Simulation summary

crystal; space group; functional; mass density [g cm⁻³]; mean nearest-neighbor separation [Å]; lattice constant a [Å]; unit cell dimension c [Å]; mean distance between the titanium site and the 6 closest atoms [Å]
PtTiMoS6; P3m1; r2SCAN+rVV10; 5.201; 2.410; 3.407; 16.88; 2.420